DFT results

DFT (PBE) predicts that the (100) surface of NaMnP (space group P4/nmm) (7.5 Å film) has a DOS within ~0.2 eV of EF of 0.648 states/eV per atom, a spin polarisation of the electronic states near the Fermi level of -43.79 % and a maximum local spin moment of 2.814 μ_B. r2SCAN meta-GGA predicts that a (100)-oriented surface of stishovite (silica) (space group P42/mnm) (14.8 Å film) (remark: doubtful: it includes the strain energy of another functional's geometry) has an E_surf of 1.38 J/m^2. Measurements on SiO2 (amorphous) find a mean surface energy of 0.26 J/m² (296 K, total surface energy (enthalpy), heat of solution). PBE0@PBE gives the (100) surface of MgZnO2 (space group Pmn21) (9.9 Å film) an electron affinity χ of 3.09 eV. DFT (PBEsol) gives Zn5Se2Te3 (space group R3m) a cell length a of 4.175 Å, a lattice constant c of 50.99 Å, a density ρ of 5.617 g/cm³, a mean nearest-neighbour (NN) spacing of 2.522 Å and a minimum nearest-neighbour distance of 2.434 Å. DFT (PBE) gives PdNiGe (space group P4/nmm) a theoretical band-gap energy of 0.00 eV. HSE06@PBE gives thortveitite-type indium disilicate(110) (10.5 Å film) a theoretical Eg^dir of 4.104 eV. r2SCAN meta-GGA predicts that WS3 (tungsten trisulfide) (space group Pm-3m) has a cell length a of 4.661 Å, a density ρ of 4.591 g/cm³, a mean nearest-neighbour (NN) spacing of 2.331 Å and a mean S–neighbor distance (2 nearest neighbors) of 2.331 Å. MACE-MPA-0 (machine-learned potential) predicts that the (110) surface of CrZrN2 (space group P4/mmm) (8.8 Å film) has an E_surf of 1.07 J/m^2. r2SCAN meta-GGA predicts that neutral vanadium on the silicon site in VSi2 (vanadium disilicide) (space group P3112) (27-atom cell) has a mean outward displacement of first-shell atoms from the defect site of 0.006 Å and a largest displacement magnitude among host-lattice atoms of 0.064 Å. DFT (PBEsol) predicts that tin substituting for gallium in β-HGaO2 (1 in 8) has a substitution energy E_sub of 2.56 eV. DFT (PBE) gives Zn6SeSTe4 (space group C222) a density ρ of 5.232 g/cm³, a mean nearest-neighbour (NN) spacing of 2.547 Å, a cell length a of 5.999 Å, a b of 17.88 Å, a lattice constant c of 6.000 Å and a mean S–neighbor distance (4 nearest neighbors) of 2.429 Å. PET-MAD-S 1.6 (machine-learned potential) predicts that ordered Hf0.5Ti0.5N (space group P-6m2) has a second-order elastic constant C44 of 154.8 GPa. MACE-MPA-0 (machine-learned potential) gives oxygen substituting for nitrogen (next to 6 Sc) in ordered Sc0.75In0.25N (space group P4/mmm) (1 in 16) a substitution energy E_sub of -3.06 eV. PET-OMat-S+D3(BJ) (machine-learned potential) gives sulfur substituting for chlorine in Na2HCl (space group R-3m) (under -0.8% of biaxial strain in the (0001) plane ({111} on the underlying cubic axes), 1 in 7) a substitution energy E_sub of 2.82 eV. rev-vdW-DF2 gives a sheet of PbI2 (space group Cmce) (4 layers) an average electron effective mass of 0.25 m0. r2SCAN meta-GGA predicts that In2GaAl3SbAs5 (space group Cm) has a ΔHf of -0.45 eV atom⁻¹.